PBE0-D3(BJ) run on the gas-phase reaction NbHCl4 → NbCl4 + H (remark: not checked against measurements) finished: bond-breaking enthalpy at 298 K = 181.5 kJ/mol, reaction entropy ΔSr (298 K, 1 bar) = 117 J/(mol K)
r2SCAN-D4//PBE0-D3(BJ) run on gas-phase reaction BMe2(SH) → BMe2 + SH (remark: not checked against measurements) finished: bond-breaking enthalpy at 298 K = 439.9 kJ/mol
ωB97M-V//PBE0-D3(BJ) run on gas-phase reaction Pt(CO)3(PH3) → Pt(CO)2(PH3) + CO (remark: not checked against measurements) finished: bond-breaking enthalpy at 298 K = 55.9 kJ/mol, reaction free energy at 298 K and 1 bar = 4 kJ/mol, reaction free energy at 500 K and 1 bar = -32 kJ/mol, reaction free energy at 700 K and 1 bar = -67 kJ/mol
PBE0-D3(BJ) run on gas-phase reaction PEtCl2 → PCl2 + Et finished: bond-breaking enthalpy at 298 K = 275.4 kJ/mol, reaction entropy ΔSr (298 K, 1 bar) = 193 J/(mol K)
r2SCAN-D4//PBE0-D3(BJ) run on gas-phase reaction NbEt5 → NbEt4 + Et (remark: not checked against measurements) finished: bond-breaking enthalpy at 298 K = 171.4 kJ/mol
PBE0-D3(BJ) run on the gas-phase reaction MgPhCl → MgCl + Ph (remark: not checked against measurements) finished: bond-breaking enthalpy at 298 K = 284.7 kJ/mol, reaction entropy ΔSr (298 K, 1 bar) = 155 J/(mol K)
ωB97M(2)//PBE0-D3(BJ) run on the gas-phase reaction ZnCl(acac) → ZnCl + acac, acac: acetylacetonato (remark: not checked against measurements) finished: bond-breaking enthalpy at 298 K = 410.0 kJ/mol
ωB97M(2)//PBE0-D3(BJ) run on the gas-phase reaction Mn(allyl)2 → Mn(allyl) + allyl (remark: not checked against measurements; a ground state's spin is unsure) finished: bond-breaking enthalpy at 298 K = 255.0 kJ/mol
r2SCAN-D4//PBE0-D3(BJ) run on the gas-phase reaction Rh(MeCp)(C4H6) → Rh(C4H6) + MeCp, C4H6: butadiene (remark: not checked against measurements) finished: bond-breaking enthalpy at 298 K = 424.7 kJ/mol
r2SCAN-D4//PBE0-D3(BJ) run on gas-phase reaction Si(vinyl)(NMe2)3 → Si(NMe2)3 + vinyl (remark: not checked against measurements) finished: bond-breaking enthalpy at 298 K = 385.5 kJ/mol
r2SCAN-D4//PBE0-D3(BJ) run on gas-phase reaction SiMe3(NHSiMe3) → SiMe2(NHSiMe3) + Me finished: bond-breaking enthalpy at 298 K = 354.1 kJ/mol
r2SCAN-D4//PBE0-D3(BJ) run on gas-phase reaction InHMe2 → InMe2 + H (remark: not checked against measurements) finished: bond-breaking enthalpy at 298 K = 285.5 kJ/mol